DFT results

Calculations on AuW3 (Fm-3m) with DFT-r2SCAN yield an average DOS within approximately ±0.4 eV of the Fermi level of 0.966 states/eV per atom.